At the a photodiode's simulation (drift-diffusion, with G0W0's gap and AMSET on r2SCAN's bands) level, rhombohedral Rb2Sn2O3 (R-3m, No. 166) (wavelength: 580, thickness: 600, diameter: 10, bias: 0.5, gap: G0W0, bands: semilocal) shows a quantum efficiency at 580 nm of 0.00 % and a bandwidth-efficiency product of 0.00 GHz.